Calculated properties

Stillinger-Weber (force field) run on wurtzite ZnTe [P63mc] finished: elastic stiffness constant C44 = 18.49 GPa, νH = 0.327, longitudinal wave speed cL in a polycrystal = 3.719 km s⁻¹, isotropic aggregate VS = 1.888 km s⁻¹, Debye temperature from elastic constants = 206.5 K [experimental value: ZnTe (F-43m): Poisson's ratio 0.3, longitudinal speed of sound 3.8 km/s (298 K); ZnTe (zinc blende, F-43m): Debye temperature 215 K (effective value from Lamb-Mössbauer factor, 67Zn Mössbauer recoil-free fraction)]
MACE-MPA-0 (machine-learned potential) run on ZrSn3S7Se [R3m] finished: elastic stiffness constant C44 = 18.41 GPa, νH = 0.242, longitudinal wave speed cL in a polycrystal = 3.911 km s⁻¹, isotropic aggregate VS = 2.282 km s⁻¹, Debye temperature from elastic constants = 258.8 K
PET-OMat-S (machine-learned potential) run on tetragonal Rh₄NiAl₅ [P4/mmm] finished: elastic stiffness constant C44 = 108.2 GPa, νH = 0.299, longitudinal wave speed cL in a polycrystal = 6.239 km s⁻¹, isotropic aggregate VS = 3.343 km s⁻¹, Debye temperature from elastic constants = 470.0 K
PET-OMat-S (machine-learned potential) run on tetragonal Ru₂AgNiAl₄ [P4mm] finished: elastic stiffness constant C44 = 82.23 GPa, νH = 0.299, longitudinal wave speed cL in a polycrystal = 5.663 km s⁻¹, isotropic aggregate VS = 3.031 km s⁻¹, Debye temperature from elastic constants = 418.5 K
PET-OMat-S (machine-learned potential) run on tetragonal Mg₄LaAl₃ [P4/mmm] finished: elastic stiffness constant C44 = 35.80 GPa, νH = 0.234, longitudinal wave speed cL in a polycrystal = 5.658 km s⁻¹, isotropic aggregate VS = 3.333 km s⁻¹, Debye temperature from elastic constants = 381.0 K
PET-OMAD-S (machine-learned potential) run on MgCdCu3Ga [P63mc] finished: elastic stiffness constant C44 = 43.46 GPa, νH = 0.282, longitudinal wave speed cL in a polycrystal = 4.639 km s⁻¹, isotropic aggregate VS = 2.555 km s⁻¹, Debye temperature from elastic constants = 348.6 K
MACE-MPA-0 (machine-learned potential) run on scheelite-type PbWO₄ finished: elastic stiffness constant C44 = 17.06 GPa, νH = 0.381, longitudinal wave speed cL in a polycrystal = 3.529 km s⁻¹, isotropic aggregate VS = 1.548 km s⁻¹, Debye temperature from elastic constants = 207.0 K
PET-MAD-S 1.6 (machine-learned potential) run on tetragonal Ba₂Sc₂O₅ [P4/mmm], at 20 gigapascals finished: elastic stiffness constant C44 = 70.19 GPa, νH = 0.333, longitudinal wave speed cL in a polycrystal = 6.900 km s⁻¹, isotropic aggregate VS = 3.452 km s⁻¹, Debye temperature from elastic constants = 482.3 K
GGA-PBEsol run on Hg5ZnS2Te4 [P3m1] finished: elastic stiffness constant C44 = 12.88 GPa, νH = 0.357, longitudinal wave speed cL in a polycrystal = 2.982 km s⁻¹, isotropic aggregate VS = 1.407 km s⁻¹, Debye temperature from elastic constants = 151.2 K
MACE-MPA-0 (machine-learned potential) run on MgBeZn2O4 [I-42m] finished: elastic stiffness constant C44 = 86.16 GPa, νH = 0.315, longitudinal wave speed cL in a polycrystal = 6.809 km s⁻¹, isotropic aggregate VS = 3.541 km s⁻¹, Debye temperature from elastic constants = 534.3 K
GGA-PBEsol run on rhombohedral KZnN₃O₆ [R3], lattice fixed to that of KCdN₃O₆ (remark: doubtful: a control may not isolate what it is meant to, or may not be quite as described) finished: elastic stiffness constant C44 = 8.27 GPa
PET-OMat-S (machine-learned potential) run on rhombohedral HfTa₂CrC₃ [R3m] finished: elastic stiffness constant C44 = 84.85 GPa, νH = 0.265, longitudinal wave speed cL in a polycrystal = 5.369 km s⁻¹, isotropic aggregate VS = 3.037 km s⁻¹, Debye temperature from elastic constants = 438.2 K
GGA-PBEsol run on rock-salt GaP [Fm-3m] finished: elastic stiffness constant C44 = 19.07 GPa, νH = 0.355, longitudinal wave speed cL in a polycrystal = 5.318 km s⁻¹, isotropic aggregate VS = 2.522 km s⁻¹, Debye temperature from elastic constants = 332.1 K [experimental value: GaP (F-43m): Poisson's ratio 0.31 (single crystal), longitudinal speed of sound 6.32 km/s (298 K), transverse speed of sound 3.75 km/s, Debye temperature 446 K (300 K)]
PET-OMat-S (machine-learned potential) run on trigonal MgZn₃Se₂Te₂ [P3m1] finished: elastic stiffness constant C44 = 11.07 GPa, νH = 0.338, longitudinal wave speed cL in a polycrystal = 3.696 km s⁻¹, isotropic aggregate VS = 1.828 km s⁻¹, Debye temperature from elastic constants = 202.0 K
GGA-PBEsol run on hexagonal K₂AgAuSe₂ [P-6m2] finished: elastic stiffness constant C44 = 12.91 GPa, νH = 0.296, longitudinal wave speed cL in a polycrystal = 3.181 km s⁻¹, isotropic aggregate VS = 1.713 km s⁻¹, Debye temperature from elastic constants = 190.5 K
PET-OMat-S (machine-learned potential) run on CdAu5P [P4/mmm] finished: elastic stiffness constant C44 = 9.86 GPa, νH = 0.441, longitudinal wave speed cL in a polycrystal = 2.933 km s⁻¹, isotropic aggregate VS = 0.953 km s⁻¹, Debye temperature from elastic constants = 121.8 K